Simulation summary

Compound; Symmetry; Case; Functional; Remark; ΔEf [eV atom⁻¹]
Ta2Ru2PtCo3; C2/m; -; r2SCAN; -; -0.21
SrAg2S2; I41/amd; -; HSE06; -; -1.03
SiAsN; P213; -; PET-OMAD-S (machine-learned potential); -; 0.05
Ba2AuSb; P4/mmm; -; LDA; -; -0.85
ScCo2Sn; Fm-3m; -; MACE-MPA-0 (machine-learned potential); -; -0.41
SrMg4Sc; F-43m; -; AM05; -; 0.01
Zn2GeO4 (zinc germanate); Cmmm; -; PBEsol; -; -1.53
CdInAlSe4; I-4; -; r2SCAN; -; -0.86
InGa5BAs7; R3m; -; rev-vdW-DF2; doubtful: it includes the strain energy of another functional's geometry; -0.13
Hf2MoPt; Fm-3m; -; MACE-MPA-0 (machine-learned potential); -; -0.63
YNi4Ge; Cmmm; -; OFR2; -; -0.51
Cd2PtAg; P4/mmm; -; rev-vdW-DF2; doubtful: it includes the strain energy of another functional's geometry; -0.17
La3Sb2S; P-3m1; -; HSE06; -; -1.77
Li2TiF6 (lithium hexafluorotitanate); P-31m; -; r2SCAN+rVV10; -; -3.54
ordered Si0.5Ge0.375Sn0.125; P3m1; -; r2SCAN; -; 0.08
ordered Zn0.5Cd0.5At2; P2221; 2/2 SL; r2SCAN; -; -0.81